{"formula": "HfO2: monoclinic HfO2 with 2 Ti and 2 H added, and 2 Hf removed, structure be5a4d", "xc": "PBEsol", "total energy change from the initial state [eV]": -1.02}
{"formula": "ZrHgCd2", "sg": "Cmcm, orthorhombic", "xc": "DFT (PBE)", "average volume per atom [Å3/atom]": 21}